DFT results

compound; space group; system; theory; remark; result
low quartz (silicon(IV) oxide); -; interstitial lithium atom paired with boron replacing silicon (Li_i–B_Si), charge -1, spin 1/2, about C1 symmetry, nucleus: O with 2 Si at 1.60 to 1.70 Å, 1.7 Å from the atom with the most spin; HSE06 hybrid DFT; this charge is never the stable one; "isotropic ¹⁷O hyperfine coupling a -128 MHz; axial ¹⁷O hyperfine coupling b (A∥ = a + 2b) -20.6 MHz; quadrupole coupling eQVzz/h of ¹⁷O -4.47 MHz; field-gradient asymmetry η 0.55; net spin on the atom (in its Voronoi cell) 0.144 electrons; net s spin on the atom (in its PAW sphere) 0.014 electrons"
θ-Al2O3; C2/m; Hf on Al's site next to Hf on Al's site, charge +1, spin 1/2, on the Al site with 6 O at a mean 1.93 Å and the Al site with 6 O at a mean 1.93 Å, about Cs symmetry, nucleus: O with 2 Al at 1.79 to 1.94 Å and 2 Hf at 2.15 to 2.16 Å, 2.15 Å from the atom with the most spin; HSE06 hybrid DFT; -; "isotropic ¹⁷O hyperfine coupling a 2.39 MHz; axial ¹⁷O hyperfine coupling b (A∥ = a + 2b) -4.35 MHz; quadrupole coupling eQVzz/h of ¹⁷O -1.74 MHz; field-gradient asymmetry η 0.27; net spin on the atom (in its Voronoi cell) 0.066 electrons; net p spin on the atom (in its PAW sphere) 0.001 electrons"
zincite (zinc oxide); -; Tc incorporated on the Zn sublattice, charge +1, spin 2, about Cs symmetry, nucleus: O with 3 Zn at 1.95 to 1.98 Å and 1 Tc at 2.19 Å, 2.19 Å from the atom with the most spin; DD-PBE0 on HSE06 geometries; -; "isotropic ¹⁷O hyperfine coupling a -21.1 MHz; axial ¹⁷O hyperfine coupling b (A∥ = a + 2b) -2.22 MHz; quadrupole coupling eQVzz/h of ¹⁷O -0.91 MHz; net spin on the atom (in its Voronoi cell) 0.159 electrons"
ferroelectric orthorhombic hafnium dioxide; -; interstitial oxygen paired with titanium replacing hafnium (O_i–Ti_Hf), charge +1, spin 1/2, about C1 symmetry, nucleus: O with 1 O at 1.31 Å, 1 Ti at 2.05 Å and 1 Hf at 2.25 Å, part of the defect, 1.31 Å from the atom with the most spin; r2SCAN on HSE06 geometries; "this charge is never the stable one; the electron may be partly the host's own; in a test radical the isotropic part was over 25% off the all-electron value"; "isotropic ¹⁷O hyperfine coupling a -46.2 MHz; axial ¹⁷O hyperfine coupling b (A∥ = a + 2b) -63.0 MHz"
alpha-quartz GeO2; P3121; Y on Ge's site next to Y on Ge's site, charge -1, spin 1/2, about C1 symmetry, nucleus: O with 1 Ge at 1.81 Å, with the most spin; PBEsol on HSE06 geometries; this charge is never the stable one; "isotropic ¹⁷O hyperfine coupling a -23.5 MHz; axial ¹⁷O hyperfine coupling b (A∥ = a + 2b) -118 MHz; quadrupole coupling eQVzz/h of ¹⁷O -12.1 MHz; net spin on the atom (in its Voronoi cell) 0.798 electrons"
monoclinic ZrO2; P21/c; In on Zr's site, charge +1, spin 1, about C1 symmetry, nucleus: O with 3 Zr at 2.04 to 2.22 Å, 2.84 Å from the atom with the most spin; PBEsol on HSE06 geometries; a lower, rearranged state exists; "isotropic ¹⁷O hyperfine coupling a -1.90 MHz; axial ¹⁷O hyperfine coupling b (A∥ = a + 2b) -4.35 MHz; quadrupole coupling eQVzz/h of ¹⁷O -1.18 MHz; net spin on the atom (in its Voronoi cell) 0.057 electrons"
hafnium zirconate (HfZrO4); Pc; oxygen vacancy paired with lanthanum replacing hafnium (V_O–La_Hf), polar orthorhombic phase, Hf and Zr in alternate (001) planes, charge 0, spin 1/2, on the O site with 2 Hf and 1 Zr at a mean 2.11 Å, about C1 symmetry, nucleus: O with 2 Hf at 2.03 to 2.24 Å and 1 Zr at 2.15 Å, 4.02 Å from the atom with the most spin; DD-PBE0 on HSE06 geometries; -; "isotropic ¹⁷O hyperfine coupling a -7.40 MHz; axial ¹⁷O hyperfine coupling b (A∥ = a + 2b) -1.99 MHz; quadrupole coupling eQVzz/h of ¹⁷O 1.62 MHz; net spin on the atom (in its Voronoi cell) 0.035 electrons"
hafnon (hafnium(IV) silicate); -; nitrogen replacing oxygen paired with aluminum replacing silicon (N_O–Al_Si), charge +3, spin 1/2, about C1 symmetry, nucleus: O with 1 N at 1.16 Å and 2 Hf at 2.41 to 2.64 Å, 1.16 Å from the atom with the most spin; HSE06 hybrid DFT; -; "isotropic ¹⁷O hyperfine coupling a -12.2 MHz; axial ¹⁷O hyperfine coupling b (A∥ = a + 2b) -45.9 MHz; quadrupole coupling eQVzz/h of ¹⁷O 7.65 MHz; field-gradient asymmetry η 0.03; net spin on the atom (in its Voronoi cell) 0.227 electrons; net s spin on the atom (in its PAW sphere) 0.002 electrons"
rutile titanium(IV) oxide; P42/mnm; nickel replacing titanium (Ni_Ti), charge +1, spin 1/2, about C1 symmetry, nucleus: O with 1 Ni at 1.85 Å and 2 Ti at 1.93 to 2.00 Å, 3.71 Å from the atom with the most spin; r2SCAN on HSE06 geometries; "this charge is never the stable one; the ground state is unsure; in a test radical the isotropic part was over 25% off the all-electron value"; "isotropic ¹⁷O hyperfine coupling a 2.69 MHz; axial ¹⁷O hyperfine coupling b (A∥ = a + 2b) 4.27 MHz"
rock-salt magnesium monoxide; -; magnesium vacancy paired with gallium replacing magnesium (V_Mg–Ga_Mg), charge 0, spin 1/2, about Cs symmetry, nucleus: O with 6 Mg at 2.08 to 2.14 Å, 2.94 Å from the atom with the most spin, mean of 2 alike; PBEsol on HSE06 geometries; HSE06, which gave the structure, may spread the hole too far; "isotropic ¹⁷O hyperfine coupling a -1.12 MHz; axial ¹⁷O hyperfine coupling b (A∥ = a + 2b) -5.64 MHz; quadrupole coupling eQVzz/h of ¹⁷O -0.65 MHz; net spin on the atom (in its Voronoi cell) 0.035 electrons"
β-gallia; -; interstitial lithium atom paired with lithium replacing gallium (Li_i–Li_Ga), charge 0, spin 1/2, on the Ga site with 4 O at a mean 1.84 Å, about C1 symmetry, nucleus: O with 2 Ga at 1.88 to 2.00 Å and 1 Li at 1.90 Å, with the most spin; r2SCAN on HSE06 geometries; "a lower, rearranged state exists; in a test radical the isotropic part was over 25% off the all-electron value"; "isotropic ¹⁷O hyperfine coupling a -105 MHz; axial ¹⁷O hyperfine coupling b (A∥ = a + 2b) -111 MHz"
hexagonal lanthanum(III) oxide; -; yttrium replacing lanthanum paired with germanium replacing lanthanum (Y_La–Ge_La), charge 0, spin 1/2, about Cs symmetry, nucleus: O with 1 Ge at 1.93 Å and 3 La at 2.51 to 2.53 Å, 1.93 Å from the atom with the most spin, mean of 2 alike; PBEsol on HSE06 geometries; this charge is never the stable one; "isotropic ¹⁷O hyperfine coupling a -90.5 MHz; axial ¹⁷O hyperfine coupling b (A∥ = a + 2b) -18.0 MHz; quadrupole coupling eQVzz/h of ¹⁷O -4.44 MHz; net spin on the atom (in its Voronoi cell) 0.134 electrons"